Computed values

Within LC-ωPBE-D3(BJ)/SMD//B3LYP-D4, the solution-phase reaction CH₃C(O)OOH + Si(OH)₃(SbH₂) → CH₃COOH + Si(OH)₃(OSbH₂) (solvent: water) (undissociated solutes at 1 mol L⁻¹ in pure water, no explicit solvent molecules) (remark: checked against only a few measurements) is found to have a Gibbs energy of reaction at 25 °C of -433.5 kJ/mol.
Within DLPNO-CCSD(T)/CBS//B3LYP-D4 plus ωB97M-V/SMD solvation, the solution-phase reaction HF + Si(OH)₂(CH₂OH)(OSiH₃) → SiF(OH)₂(CH₂OH) + SiH₃(OH) (solvent: water) (undissociated solutes at 1 mol L⁻¹ in pure water, no explicit solvent molecules) (remark: checked against only a few measurements; the continuum hydrates HF too weakly) is found to have a Gibbs energy of reaction at 25 °C of -29.3 kJ/mol.